Simulation summary

r2SCAN run on AlCoFe2Sc2 [C2/m] (remark: doubtful: it includes the strain energy of another functional's geometry) finished: heat of formation = -0.31 eV per atom
BLYP run on MAX-phase CGaV2 finished: density of states within about 0.4 eV of the Fermi energy = 0.599 states/eV per atom